Simulation summary

At the r2SCAN level, YLiSiO₄ (Pnma) shows a DOS effective mass md* of the conduction band of 0.60 m₀, an effective density of states for electrons at T = 300 K of 1.2e+19 cm^-3, a splitting between the lowest and second-lowest conduction bands of 0.68 eV, an effective mass (holes) of 4.1 m₀, a hole density-of-states effective mass of 9.7 m₀ and a hole effective density of states (Nv) at 300 K of 7.6e+20 cm^-3. At the GW (G0W0@r2SCAN) level, YLiF₄ (I4₁/a) shows a calculated direct band gap of 12.53 eV, a quasiparticle residue at the top of the valence band of 0.81, a QP weight at the CBM of 0.89, a calculated Eg^SOC of 12.51 eV and a calculated smallest same-k valence-to-conduction gap with SOC of 12.51 eV. In the lab, YLiF4 (I41/a) shows a band gap of 10.5 eV and a band gap of 10.3 eV (scheelite, single crystal). According to r2SCAN+rVV10, C₆H₆IKO₄S (P2₁/c) has a shortest H–O distance of 0.96 Å, a shortest H–C distance of 1.08 Å, a nearest-neighbour spacing d(C–C) of 1.39 Å, a shortest O–S distance of 1.46 Å, a shortest C–I distance of 2.11 Å and a shortest K–O distance of 2.67 Å. At the r2SCAN+U level, Li₂Cr₂H₃P₄O₁₆ (P1) shows a magnetic polarization J of 0.21 T and a spin polarization at the Fermi level of 100 %. According to r2SCAN+rVV10, HgAg₂GeSe₄ (I4̄2m) has an imaginary dielectric function ε2 (interband only) at 0.5 eV of 3.0, an imaginary dielectric function ε2 (interband only) at 0.75 eV of 2.9, an imaginary dielectric function ε2 (interband only) at 1 eV of 3.0, an imaginary dielectric function ε2 (interband only) at 1.25 eV of 3.6, an imaginary dielectric function ε2 (interband only) at 1.5 eV of 5.4 and an imaginary dielectric function ε2 (interband only) at 2 eV of 5.7. According to r2SCAN+rVV10, AgBaP (P2₁3) has an average Bader charge of Ba of 1.29 e, an average Bader charge of Ag of -0.16 e and an average Bader charge of P of -1.14 e. According to r2SCAN+rVV10, C₁₆H₁₂CuN₈ (C2/c) has a hole effective density of states (Nv) at 300 K of 4.1e+20 cm^-3, a valence-band separation Ev1 − Ev2 within the VBM spin channel of 0.00 eV and a magnitude of the VBM offset between spin channels of 0.13 eV. At the HSE06 level, diopside-type MgCaGe₂O₆ shows a calculated bandgap energy of 5.2 eV. According to r2SCAN+rVV10, Ba6SbI3Br2 (C2/m) has a V/N of 40 A^3/atom. According to r2SCAN+rVV10, HgIn2IBr (C2/m) has an unsigned quadrupole coupling constant (QCC) of Br of 113 MHz and a highest NQR transition frequency for Br of 63.3 MHz. According to r2SCAN, NaPbGaF6 (P312) has an effective mass of conduction electrons within the a–b plane of 0.73 m₀ and an electron effective mass along c of 0.63 m₀. According to r2SCAN+rVV10, NpHCl2 (P63/mmc) has a V/N of 21 A^3/atom.